Simulation summary

double perovskite Ba2MgTeO6, Rb_Ba defect, 1 of 8 replaced | rev-vdW-DF2 (remark: doubtful: it includes the strain energy of another functional's geometry) | substitution energy E_sub 4.6 eV
orthorhombic Pb3Sn2S5 [Immm], H_i[0] defect, 30-atom supercell | r²SCAN | computed widest gap in the density of states around E_F 0.582 eV | computed energy gap between occupied and unoccupied states 0.000 eV
cubic Zr4CuSe4S4 [F-43m], (001) slab, 10.4 Å slab | r²SCAN+SOC (remark: doubtful: it includes the strain energy of another functional's geometry) | γ_surf 0.5 J/m²
La3Pd [Pnma] | HSE | mean density of states in a window of roughly ±0.4 eV centred on E_F 0.959 states/eV per atom
orthorhombic MgLa2Ir3Ge4 [C222], Ga_Ge defect (site 1 of 3), 1 of 12 replaced | SevenNet-0 (machine-learned potential) | substitution energy E_sub 0.1 eV
CdO [I4/mcm], N substituting for O, 1 in 16 | r²SCAN | computed energy gap between occupied and unoccupied states 0.000 eV
monoclinic Rb2PuO2Br4 [C2/m] | MACE-MPA-0 (machine-learned potential) | volume per atom 36 Å^3/atom
monoclinic Ta2Nb4As3P3 [Cm], P_As[0] defect (next to 2 Nb and 4 Ta), 36-atom supercell | HSE | mean density of states in a window of roughly ±0.4 eV centred on E_F 0.169 states/eV per atom
Pd8Cu, (110) film, film thickness ~12 Å, {100}-oriented with respect to the parent cubic axes, Ni in place of the outermost Pd | mBEEF | mean density of states in a window of roughly ±0.2 eV centred on E_F 0.842 states/eV per atom | near-E_F spin polarization -49.63 % | maximum atom-resolved spin moment 1.143 μ_B
K2Ag2TiSe4 [C222], Ba substituting for K, 1 in 8 | r²SCAN | total spin moment m_s of the cell 1 μ_B | maximum atom-resolved spin moment 0.354 μ_B
Ir2Ni5Ga [Fmmm], (110) surface, 6.3 Å film | HSE | magnetic moment per atom 0.7 μB per atom
InAsF6 [R-3], (11-20) surface, 11.4 Å film | HSE | E_vac − E_VBM 8.7 eV